Computed values

Q: What does rVV10 give for TaB₂F₈ in C2/m?
A: The V/N is 13.9 A^3/atom.

Q: What does PBEsol give for CoAu2In2 in P3m1?
A: The lowest zone-centre optic mode frequency (negative when imaginary) is 65.32 cm-1.